Calculated properties

formula & symmetry & system & theory & result \\
\hline
CaCu2P2 & I4/mmm & (103) surface & DFT-r2SCAN & work function 3.85 eV \\
Ti6CN & P-31c & - & DFT-r2SCAN & volume 14.1 Å³/atom \\